RPBE run on Na at the Σ5 (310)[001] symmetric tilt grain boundary in fcc Cu, one solute atom per 0.81 nm² (remark: the same calculation in r2SCAN missed its lab check) finished: segregation energy from a substitutional site in bulk Cu (negative if bound) (most stable site) = -1.20 eV
PBEsol run on La at the Cu(111)/Ru(0001) coincidence interface, areal solute density 1/0.72 nm⁻², commensurate 13:12 surface cells, θ = 16.1°, ε(Ru) = -2.7%, -2.7% (remark: not checked against measurements; an idealized interface, with no sites tried inside the Ru) finished: segregation energy from a substitutional site in bulk Cu (negative if bound) (most stable site) = -1.14 eV